Ti-doped antipolar orthorhombic Pbca ZrO₂ with 12.5% of the cation sites occupied by Ti (clamped to the polar phase's (111) plane at +2% biaxial strain, in its own lowest orientation, one quasi-random Zr28Ti4O64 cell) was studied in DFT (r2SCAN) (remark: not checked against measurements; the polar phase is strongly distorted), where its energy above the polar Pca2_1 film equals 38.1 meV per formula unit.
A B atom (bonded to 4 H and B; 1.5 Å above the adsorbate-free surface's top heavy atom) of intact adsorbed B2H6 on bare (001) surface of monoclinic HfO₂ (coverage 0.95 per nm²) was studied in r2SCAN on r2SCAN+rVV10 geometries (remark: the surface is metastable, as it has a lower form; at best metastable, as a reacted form is lower; a bond of the surface opens), where its Bader charge on B in the ground state equals 1.80 e, its Bader charge on B in the core-hole state, including the charge of the hole equals -0.20 e and its gain in QTAIM electron population of the adsorbate due to the core hole (exaggerates the charge transfer) equals 0.23.
the reaction Ir(EtCp)(cod)* → Ir(EtCp)* + cod* on Ir(211) precovered with 7.7 O per nm² (1.82 nm² cell, cod: 1,5-cyclooctadiene) was studied in RPBE//rev-vdW-DF2, where its energy barrier for the surface reaction from the adsorbed initial state equals 1.66 eV.
H diffusion along the Σ19 (116)[1-10] symmetric tilt grain boundary in bcc Mo was studied in DFT (PBEsol) (remark: the same calculation in r2SCAN missed its lab check), where its interstitial H migration energy along [11̄0] equals 0.16 eV and its interstitial H migration energy along [331̄] equals 1.17 eV.
Within PBEsol on HSE06 geometries, a substitutional Se atom paired with a substitutional Te atom in Si-I (charge +1, spin 1/2, about C3v symmetry, nucleus: Si with 3 Si at 2.33 to 2.34 Å and 1 Se at 2.41 Å, with the most spin, mean of 3 alike) (remark: probably depends on the cell's size; sensitive to the k-mesh; the isotropic part lacks core polarization) is found to have a ²⁹Si Fermi contact term of -12.2 MHz and an axial component b of the ²⁹Si hyperfine tensor (A∥ = a + 2b) of -8.16 MHz.
a Si dangling bond (backed by two O and one Si) near the interface of SiO2 on Si(110) (1.4 Å into the amorphous SiO2 from interface 1, total charge 0, reaction: Si-H + HCl → Si-Cl + H2) was studied in r2SCAN+rVV10 (remark: one path at one site in one model; the products have a lower arrangement; not checked against measurements), where its barrier height for the reverse reaction equals 1.63 eV and its E_FS − E_IS equals -0.36 eV.
P-doped 180° (010) domain wall (P on the Hf site) in the polar orthorhombic Pca2_1 phase of Hf₀.₅Zr₀.₅O₂ (with the tetragonal pattern reversed and the polar layers in register, which is locally Pbca, cations ordered in planes that alternate along c, charge +1, defect at (0, 0, 0) of the non-polar parent's cell, one defect per 53 Å² of wall, wall moving with oxygen crossing the cation plane) was studied in LDA on r2SCAN+rVV10 geometries (remark: not checked against measurements; the defect partly reverses its neighbours; a lower path may be missing; uncorrected for its images' field, which can attract the wall), where its ΔE‡ of the domain-wall step through the defect, easier direction equals 0.699 eV, its barrier to the wall stepping through the defect in the less favorable direction equals 0.961 eV, its E_a for domain-wall motion past the defect (overall, easy direction) equals 1.544 eV and its E_a for domain-wall motion past the defect (overall, hard direction) equals 1.544 eV.
V_O near an interface of ZrO₂/SiO₂/Si(001) (0.1 Å into the amorphous ZrO2 from interface 3, the second interface of SiO2 with ZrO2, at a site bonded to 1 Si + 2 Zr) was studied in TASK (remark: one site in one model; a lower structure may be missing; the same calculation in HSE06 missed its lab check), where its effective correlation energy U_eff at charge state +1 equals -1.69 eV.
Within RPBE//r2SCAN+rVV10, the reaction Ga(CH3)3(g) → Ga(CH3)2* + CH3* (dissociative adsorption; Ga(CH3)2 goes to the Ge atom and CH3 to the Sn atom) at neighbouring atoms of two dimers in one row (bare Ge and bare Sn) on H-terminated Ge(001)-(2×1) except at the reaction site (2.56 nm² cell) (remark: not checked against measurements) is found to have a binding energy before reaction (negative if bound) of 0.28 eV and an E(product) − E(separated reactants) of -0.88 eV.
α-Ga₂O₃ (R-3c) with a 4.17% F fraction on the O sublattice (2.6×10²¹ cm⁻³) (periodic array of neutral dopants, at the undoped r2SCAN lattice, no spin-orbit coupling) was studied in HSE06 on r2SCAN geometries (remark: this method missed its lab check), where its calculated band gap change of the undoped host at the same electron concentration in a jellium background equals -0.249 eV, its optical effective mass of the undoped host with the same number of electrons added in a jellium background equals 0.492 m_e and its intraband plasma frequency of the pure host at equal electron doping with a homogeneous neutralizing background equals 2.70 eV.
Interstitial Te in zinc-blende CdTe (F-43m) (net spin 0 μB at charge +2 and 1 μB at charge +1) was studied in HISS (remark: the same atoms are lower as another defect; one vibration describes it poorly; from an extrapolated curve; such barriers missed their lab check, and real ones can be far lower), where its classical electron capture barrier at charge +2 from the configuration coordinate diagram equals 0.02 eV, its Marcus electron-capture barrier, q = +2 equals 0.05 eV and its Marcus activation energy for hole capture by the defect in charge state +1 equals 0.20 eV.
Within r2SCAN+rVV10, SiH2(NHtBu)2 adsorbed on a free monolayer of MoS2, with one top S in 16 missing (coverage 0.72 per nm², intact) is found to have an adsorbate charge state from Bader charge analysis (net charge, electron gain negative) of 0.01 e and an adsorption-induced change in vacuum level, ΔE_vac of -0.13 eV.
CH₃CH₂I* decomposition to C₂H₅* and I* on the (111) face of rhodium carrying 1.9 acetylacetonate groups per square nanometer (1.57 nm² cell, acac: acetylacetonate) was studied in RPBE//rev-vdW-DF2 (remark: the reactant is unbound in this method, so this means little), where its energy barrier for the surface reaction from the adsorbed initial state equals 0.66 eV.
Within DFT (PBEsol), interstitial Mo in alpha-quartz GeO2 (P3121) (in the lowest form on its migration path) (remark: a rival form or path lies close; the supercell may bias an open shell's anisotropy; not checked against measurements) is found to have a minimum principal component of the elastic dipole tensor, charge state +2, Fermi level at the valence band maximum (positive for expansion) of 2.6 eV, an intermediate principal component of the defect elastic dipole in charge state +2, Fermi energy at the valence-band maximum, positive for a defect that expands the host of 5.8 eV and a P_1 in the +2 charge state for E_F = E_v (elastic dipole principal values ordered P_1 ≥ P_2 ≥ P_3, positive for dilatation of the crystal) of 8.8 eV.
An In atom (with a share of the trapped electrons; neighbours O at 2.14, 2.18, 2.26 and 2.28 Å; nearest metal In at 2.90 Å; 1.95 Å from the defect) at an O vacancy (charge 0; the missing O was bonded to 4 In; nearest metals In at 1.9 Å, In at 1.9 Å, In at 2.3 Å, In at 2.4 Å and In at 3.8 Å) in indium zinc oxide (amorphous, 5 In per 1 Zn) was studied in LAK on r2SCAN geometries (remark: such values missed their lab check, which had only other elements; a learned potential made the glass; it may ionize in a larger cell; the sign means little, as η is near 1), where its ¹¹⁵In quadrupole coupling C_Q (eQV_zz/h) equals -179 MHz and its asymmetry parameter η of the electric field gradient tensor equals 0.95.
Within transition-state theory with Eckart tunneling on PBE0-D3(BJ)//ωB97X-D3(BJ), the gas-phase oxidative addition Pt(CH3)2(cod) + SiH2Cl2 → Pt(SiH2Cl)(CH3)2(cod)Cl (cod: 1,5-cyclooctadiene) (remark: the same calculation in ωB97M-V missed its lab check on rates; part of the path wasn't followed, so the barrier may be higher; may be far slower at low pressure) is found to have a log10 of the high-pressure-limit rate constant (cm³ molecule⁻¹ s⁻¹) at 100 °C of -27.9, a log10 of the high-pressure-limit rate constant (cm³ molecule⁻¹ s⁻¹) at 200 °C of -25.2, a log10 of the high-pressure-limit rate constant (cm³ molecule⁻¹ s⁻¹) at 300 °C of -23.5 and a log10 of the high-pressure-limit rate constant (cm³ molecule⁻¹ s⁻¹) at 400 °C of -22.2.